First-principles data

Compound, Space group, System, Method, Remark, Result
orthorhombic Sr2SnO4 (distrontium stannate), Cmce, "Sn self-interstitial, defect formation energy minimized over growth conditions", r2SCAN with HSE06 band edges, further charges may be stable, E_form at the VBM (q = +4) -6.08 eV; E_form at the VBM (q = +3) -3.27 eV; E_form at the VBM (q = +2) -1.29 eV; E_form at the VBM (q = 0) 5.91 eV
orthorhombic Li3Sr2NbN4 (011) surface, Pnnm, "Li-terminated, with Li and N beneath, from the bulk band edges", r2SCAN, -, electron affinity (EA) 0.48 eV